{"formula": "La2CdPtO6", "sg": "R-3, rhombohedral", "xc": "r2SCAN", "calculated energy band gap [eV]": 2.18}